Simulation summary

Compound; Space group; Case; Functional; Result
Fe5Co2; R-3m; (11-20) surface; r²SCAN; workfunction 4.90 eV
MgAg3Au2(0001) surface; R32; -; RPBE; "RPBE adsorption energy of OH 0.22 eV; RPBE adsorption energy of OOH 3.59 eV; DFT-RPBE adsorption energy of OH relative to that of OOH -3.373 eV"